| Formula | Space group | Case | Theory | Remark | Result |
|---|---|---|---|---|---|
| PdLi<sub>2</sub>Br<sub>6</sub> | P-31m | 2D sheet, 2 layers | SevenNet-l3i5+D3(BJ) (machine-learned potential) | - | energy of cleavage 0.23 J m⁻² |
| Al<sub>5</sub>PtIr<sub>4</sub> | P4/mmm | - | PBEsol | - | compression modulus 235 GPa |
| RbSbF<sub>3</sub>Br | P-1 | Ge<sub>Sb</sub> center, 1 in 6 | PBEsol | - | M<sub>tot</sub> per cell 1 μ_B |
| Ba5Bi2O2 | C2/m | (010) surface, 8.3 Å film | HSE06 | - | surface energy 0.44 J m⁻² |
| (110)-oriented ZnNiTi<sub>4</sub> surface | P4/mmm | 4.2 Å film | LDA | doubtful: it includes the strain energy of another functional's geometry | surface energy 2.32 J m⁻² |
| MoV<sub>2</sub>TiO<sub>6</sub> | R3 | Sc<sub>Ti</sub> center, 1 in 4 | PBEsol | doubtful: the cell isn't fully relaxed | M<sub>tot</sub> per cell 7.489 μ_B; largest local spin magnetic moment μ<sub>spin</sub> 1.476 μ_B |
| HfTaAg | P4/nmm | Mo substituting for Ta, 1 in 8 | HSE12s | - | density of states within about 0.4 eV of the Fermi energy 0.681 states/eV per atom |
| CsYCdBr6 | P312 | (11-20) surface, 14.3 Å film | vdW-DF-cx | - | CBM depth below vacuum 3.82 eV |
| Al<sub>4</sub>AuPdY<sub>2</sub> | Pm | - | PET-MAD-S 1.6 (machine-learned potential) | - | average volume per atom 19.1 Å3/atom |
| Al2Te5 | C2/m | sheet, 3 layers | r2SCAN+D3(BJ) | - | energy of cleavage 0.30 J m⁻² |
| Ag2Hg6BiSbO12 | R-3 | - | SevenNet-l3i5+D3(BJ) (machine-learned potential) | - | average volume per atom 15.9 Å3/atom |
| Y<sub>8</sub>CSe<sub>3</sub>S<sub>4</sub> | R-3m | C<sub>S</sub> (q = 0) center (site 2 of 2), 32-atom cell | MS0 | - | density of states within about 0.4 eV of the Fermi energy 0.303 states/eV per atom |
| Al<sub>8</sub>Cd<sub>2</sub>As<sub>7</sub>PS<sub>2</sub> | Pm | - | PET-OMAD-S (machine-learned potential) | - | Hill-averaged shear modulus G<sub>H</sub> 32.35 GPa; E<sub>VRH</sub> 83.69 GPa; Γ-point frequency of the computational cell's topmost phonon branch 448.4 cm⁻¹; mixing energy relative to CdAl<sub>4</sub>P<sub>4</sub>S and CdAl<sub>4</sub>As<sub>4</sub>S in the R3m structure 0.936 meV/atom; VRH Poisson's ratio 0.293; isotropic aggregate V<sub>P</sub> 5.364 km s⁻¹ |
| W4Mo4Cr | Fmmm | (001) surface, 13.2 Å film | HSE06 | doubtful: it includes the strain energy of another functional's geometry | surface energy 3.40 J m⁻² |
| SnGeS<sub>3</sub> | P2<sub>1</sub>/c | 2D sheet, 2 layers | LDA | - | ionization energy 5.39 eV |
| CuCa<sub>3</sub>N<sub>2</sub>O | P4/mmm | - | r2SCAN | - | enthalpy of formation -1.41 eV/atom |